Calculated properties

crystal & case & method & remark & result \\
\hline
interstitial N at the coincidence interface of Al3Sc(111) with Ta-terminated WC-type TaN(0001) & one solute atom per 0.87 nm², matched at 1:4 surface cells, rotated by 0°, TaN strained by -1.6% and -1.6% & r2SCAN meta-GGA & not checked against measurements; an idealized interface, with no sites tried inside the TaN & segregation energy at the most stable site, relative to an interstitial site in bulk Al$_{3}$Sc (negative = favourable) -0.40 eV \\
interstitial N at the metastable form of the coincidence interface of Al3Sc(111) with N-terminated wurtzite AlN(000-1) & lowest-energy interstitial position, area per solute 1.16 nm², commensurate at 4:13 surface cells, twist angle of 13.9°, in-plane strains of 3.2% and 3.2% in AlN & r2SCAN meta-GGA & not checked against measurements; an idealized interface, with no sites tried inside the AlN; the clean interface may be only metastable & energy of the segregated solute minus that of the solute at an interstitial site in bulk Al$_{3}$Sc -2.01 eV \\
interstitial N at the coincidence interface of Al3Sc(111) with Ti-terminated TiN(111) & one solute atom per 0.87 nm², matched at 1:4 surface cells, rotated by 0°, TiN strained by -3.4% and -3.4% & DFT (PBEsol) & not checked against measurements; an idealized interface, with no sites tried inside the TiN & segregation energy at the most stable site, relative to an interstitial site in bulk Al$_{3}$Sc (negative = favourable) -1.04 eV \\
interstitial H at the coincidence interface of Al3Sc(111) with O-terminated α-quartz SiO2(0001) & most stable interstitial site, one solute atom per 0.87 nm², matched at 3:4 surface cells, rotated by 30°, SiO2 strained by 1.7% and 1.7% & r2SCAN meta-GGA & not checked against measurements; an idealized interface, with no sites tried inside the SiO2; the partner has distorted; a lower structure may exist & energy of the segregated solute minus that of the solute at an interstitial site in bulk Al$_{3}$Sc -1.41 eV \\
interstitial O at the coincidence interface of Al3Sc(111) with Si-terminated 3C-SiC(111) & 1.16 nm² of interface per solute atom, surface cell ratio 4:13, relative rotation 13.9°, residual SiC strain 4.1% / 4.1% & r2SCAN meta-GGA & not checked against measurements; an idealized interface, with no sites tried inside the SiC & segregation energy at the most stable site, relative to an interstitial site in bulk Al$_{3}$Sc (negative = favourable) -1.54 eV \\
interstitial F at the Σ3 (112)[1-10] symmetric tilt grain boundary in L12 Al3Sc & 1 solute atom per 1.64 nm² & RPBE & not checked against measurements & segregation energy at the most stable site, relative to an interstitial site in bulk Al$_{3}$Sc (negative = favourable) -1.01 eV \\
interstitial fluorine at the commensurate Ti(0001)/Al$_{3}$Sc(111) interface & 1 solute per 0.87 nm², 1:4 surface unit cell match, twist angle 0°, Ti strain -1.6% and -1.6% & r2SCAN meta-GGA & not checked against measurements; an idealized interface, with no sites tried inside the Ti & segregation energy at the most stable site, relative to an interstitial site in bulk Al$_{3}$Sc (negative = favourable) -1.46 eV \\